First-principles data

1. triclinic Ge2B2O5 (space group P1): r2SCAN first-neighbor distance r(B–O) 1.36 angstrom, first-neighbor distance r(Ge–O) 1.88 angstrom
2. tetragonal ScZrIr6 (space group P4/mmm): r2SCAN spectral width of the hyperbolic regime 0.00 eV, average interband ε₂ between 800 and 2500 nm 48
3. tetragonal Y2Pd9Pt (space group P4/mmm): r2SCAN average Bader volume per Y atom 13.0 Å3, average Bader volume per Pd atom 17.1 Å3, average Bader volume per Pt atom 17.6 Å3
4. CuPtSnS4 (space group Imma): r2SCAN interband part of Im ε(ω) at a photon energy of 3 eV 7.0, interband part of Im ε(ω) at a photon energy of 5 eV 9.1